Calculated properties

- ZnCuAgSiTe₄ (space group #82), (110) slab: DFT-r2SCAN (remark: on (110), next to Cu) r2SCAN activation energy for dissociation of adsorbed H₂ 0.68 eV, r2SCAN H₂(g) dissociative chemisorption barrier 0.615 eV, DFT-r2SCAN transition-state energy for bond cleavage in H₂ 0.62 eV
- Zr₅SrBa₄O₁₅ (space group #166), (011̄8) slab: DFT-r2SCAN surface energy per unit area 1.26 J m-2
- AlB2-type niobium diboride (space group #191): DFT-PBEsol modulus of rigidity 219 GPa, Young's modulus of elasticity 530 GPa [measured: Young's modulus 637 GPa (298 K)]
- CdCu₂SiSe₃S (space group #8): DFT-r2SCAN minimum swap energy ΔE_swap over pairs of unlike atoms 0.38 eV
- double perovskite RuNiNd₂O₆, (010) slab, slab: large: learned potential, on a structure that it relaxed and DFT didn't hydrogen adsorption energy predicted by a machine-learning interatomic potential on a structure optimised by the potential rather than by DFT -1.47 eV
- SnCdAg₂Te₄ (space group #82): r2SCAN+rVV10 crystallographic density Dx 5.96 g/cm^3, energy relative to the most stable decomposition products 21 meV/atom, cohesive energy (E_coh) 2.87 eV per atom
- shandite-type Pb₂Pd₃S₂: DFT-r2SCAN cell volume per atom 20.8 A^3/atom
- AlGa₇O₁₂ (space group #2): DFT-r2SCAN self-trapped hole level depth 1.80 eV, EST(h⁺) 0.625 eV
- Ni₆VGe (space group #123): DFT-r2SCAN minimum swap energy ΔE_swap over pairs of unlike atoms 0.46 eV
- GaSrH₅ (space group #62): DFT-HSE06 calculated direct gap Eg^dir 4.73 eV, calculated band gap in the presence of spin-orbit coupling 4.60 eV
- PbCs₂Te₃ (space group #12), (112̄) slab: r2SCAN+rVV10 E_vac − E_VBM 4.20 eV
- Tl₃KSe₂ (space group #12): r2SCANh E_f -0.67 eV per atom